* TaHf2SSe5, S_Se[0] defect (site 2 of 5) in a sheet, 27 atoms per supercell: optB88-vdW (remark: doubtful) density of states N(E) averaged over approximately E_F ± 0.4 eV 0.391 states/eV per atom
* TaVRh6 [P4/mmm], neutral V-on-Ta antisite, 32-atom cell: r²SCAN+SOC density of states N(E) averaged over approximately E_F ± 0.4 eV 0.628 states/eV per atom
* CuHfGe2 [P4/nmm], Ti_Hf defect, on 1 of 8 sublattice sites: HISS density of states N(E) averaged over approximately E_F ± 0.4 eV 0.295 states/eV per atom
* In3Au3Sb [R-3], Sn_In defect, on 1 of 12 sublattice sites: HSE12s density of states N(E) averaged over approximately E_F ± 0.4 eV 0.326 states/eV per atom
* GaPt6Ta [P4/mmm]: r2SCAN meta-GGA density of states N(E) averaged over approximately E_F ± 0.4 eV 0.280 states/eV per atom
* BiSn2Ba5 [I4/mcm], V_Sn[0] defect, 32 atoms per supercell: DFT (PBEsol) density of states N(E) averaged over approximately E_F ± 0.4 eV 0.695 states/eV per atom
* Y21Se13Cl [P3]: HISS density of states N(E) averaged over approximately E_F ± 0.4 eV 0.558 states/eV per atom
* NbEuBa2O6 [I4/m], Ta_Nb defect, on 1 of 4 sublattice sites: MS-PBEl (remark: doubtful: the cells may be in different spin or electronic states, so their differences needn't come from the stated change) density of states N(E) averaged over approximately E_F ± 0.4 eV 0.389 states/eV per atom
* Y6Si2AsTe3 [P-1], V_Te[0] defect (site 2 of 2), 36 atoms per supercell: MS0 density of states N(E) averaged over approximately E_F ± 0.4 eV 0.276 states/eV per atom
* B2 InRh, Bi_In defect, on 1 of 16 sublattice sites: BLYP density of states N(E) averaged over approximately E_F ± 0.4 eV 0.581 states/eV per atom
* Cr3CN [Cmcm]: DFT-LDA density of states N(E) averaged over approximately E_F ± 0.4 eV 0.872 states/eV per atom
* MnCeSi [P4/nmm], Ge_Si defect, on 1 of 8 sublattice sites: r2SCAN meta-GGA density of states N(E) averaged over approximately E_F ± 0.4 eV 1.695 states/eV per atom
* CdGeAs2 [P-4m2]: WC density of states N(E) averaged over approximately E_F ± 0.4 eV 0.229 states/eV per atom
* CoRuMoTi3 [P4mm], Co_Ru[0] defect, 24 atoms per supercell: HSEsol density of states N(E) averaged over approximately E_F ± 0.4 eV 0.534 states/eV per atom
* MgZrGa2 [P4/mmm]: r²SCAN+D3(BJ)-ATM density of states N(E) averaged over approximately E_F ± 0.4 eV 0.290 states/eV per atom
* ordered ZrSe0.75Te1.25 [Pm]: r²SCAN+SOC density of states N(E) averaged over approximately E_F ± 0.4 eV 0.231 states/eV per atom
* L12 SnPt3 [Pm-3m], Be_Pt defect, Be doping level: 8.33%: DFT (PBEsol) density of states N(E) averaged over approximately E_F ± 0.4 eV 0.358 states/eV per atom
* LaCe3Pt16In4 [P-43m]: HSE06 hybrid DFT density of states N(E) averaged over approximately E_F ± 0.4 eV 0.554 states/eV per atom
* Al12NbZr3 [P4mm], Zn_Al defect (site 2 of 8), on 1 of 24 sublattice sites: DFT (PBEsol) density of states N(E) averaged over approximately E_F ± 0.4 eV 0.296 states/eV per atom
* TaCaBa2O6 [C2/m]: AM05 density of states N(E) averaged over approximately E_F ± 0.4 eV 0.840 states/eV per atom
* hexagonal TaB2, Y_Ta defect, Y doping level: 12.5%: HISS density of states N(E) averaged over approximately E_F ± 0.4 eV 0.249 states/eV per atom
* MnAl12 [Im-3], Co substituting for Mn, 1 in 4: r2SCAN meta-GGA density of states N(E) averaged over approximately E_F ± 0.4 eV 0.282 states/eV per atom
* Al5Co [P3m1], V_Al[0] defect (site 2 of 10), 48 atoms per supercell: GAM density of states N(E) averaged over approximately E_F ± 0.4 eV 0.503 states/eV per atom, electron spin polarization in an energy window around E_F -25.82 %, cell spin magnetic moment 7.32 Bohr magnetons, largest atomic spin magnetic moment 1.301 Bohr magnetons
* Ti5TaC4Si2 [P-3m1], V_Ta[0] defect, 48 atoms per supercell: DFT (PBEsol) density of states N(E) averaged over approximately E_F ± 0.4 eV 0.302 states/eV per atom